When a single Pb atom adsorbed on Os(0001) is calculated with r2SCAN+rVV10, the distance to the nearest Os atom (at the easiest hop's saddle) is 2.80 Å, the height above the clean surface's outermost atom (at the easiest hop's saddle) is 2.43 Å, the Bader charge (at the easiest hop's saddle) is 0.49 e and the magnitude of its Hirshfeld spin moment (at the easiest hop's saddle) is 0.00 μB.